Simulation summary

We ran PET-OMat-S (machine-learned potential) on Sr2Pd4Si3 (space group I-4m2) and found that its C44 is 29.19 GPa, its Poisson's ratio (Hill) is 0.348, its longitudinal wave speed cL in a polycrystal is 4.351 km s⁻¹, its aggregate shear-wave velocity VS is 2.102 km s⁻¹ and its ΘD (elastic) is 257.6 K.
We ran HSE06+D3(BJ) on C₁₀H₆As₄Se₄ (space group Fmmm, #69) and found that its calculated minimum direct energy gap is 0.633 eV and its reciprocal of the direction-averaged inverse hole effective mass is 0.575 m_0.
When NiAs-type AlAs (+1% uniaxial strain along [0001]) is calculated with DFT-PBEsol, the electronic DOS in a window of about ±0.2 eV centered on the Fermi energy is 0.225 states/eV per atom, the mean Fermi speed is 6.260 10⁵ m/s, the strain energy is 0.351 meV atom⁻¹ and the axial stress under uniaxial loading (tensile positive) is 1.018 GPa.
When Ga₃In₂Sb₅ (space group Cm, #8) is calculated with PET-OMat-S (machine-learned potential), the ΔHf is -0.12 eV/atom.
We ran DFT (r2SCAN) on Hf4Fe3Pt (space group Pmmm) (spins ferromagnetic) and found that its mean atomic volume is 16.3 Å³/atom.
When Ga₂PdPt₃Lu₂ (space group P3m1, #156) is calculated with MS-B86bl (remark: doubtful: it includes the strain energy of another functional's geometry), the ΔHf is -1.05 eV/atom.
We ran MACE-MPA-0 (machine-learned potential) on WNb₂Hf₂C₅ (space group R3m, #160) (+0.8% biaxial strain in the (0001) plane) and found that its mean atomic volume is 11.7 Å³/atom.
When Bi₂TeO₆ (space group Cmce, #64) (+2% uniaxial strain along [010]) is calculated with MACE-MPA-0 (machine-learned potential), the mean atomic volume is 14.3 Å³/atom.